## tetragonal perovskite SrTaNO2
r²SCAN results
m_h* (harmonic average over directions): 0.370 m_e

## SnGeN2 in Ima2, +1.5% biaxial strain in the (001) plane
PW91 results
m_h* (harmonic average over directions): 0.627 m_e
E_strain: 4.189 meV/atom
mean in-plane normal stress in the tension-positive convention: 2.903 GPa